DFT results

We ran DD-RSH-CAM with spin-orbit coupling on RbNa<sub>2</sub>Ag<sub>3</sub>P<sub>2</sub> (R-3m) and found that its calculated band-gap energy is 1.37 eV.